Calculated properties

crystal, case, functional, remark, result
"CH4/GaN(10-10), clean surface", "intact molecule, surface coverage 1.01 nm^-2", RPBE-D3//r²SCAN+rVV10, not checked against measurements, "adsorption energy, defined as E(adsorbate/surface) − E(surface) − E(free adsorbate) -0.21 eV"
H2 adsorbed on the W (110) facet, -, RPBE//rev-vdW-DF2, the same calculation in rev-vdW-DF2 missed its lab check, energy of adsorption (negative = exothermic) -0.25 eV